Computed values

When C on Si's site next to interstitial H in beta-Si3N4 (P63/m) (charge 0, spin 1/2, about Cs symmetry, nucleus: N with 1 C at 1.44 Å and 2 Si at 1.77 Å, 1.44 Å from the atom with the most spin) is calculated with r2SCAN on HSE06 geometries (remark: this charge is never the stable one; the sign means little, as η is near 1), the e²Qq/h (¹⁴N) is 3.05 MHz.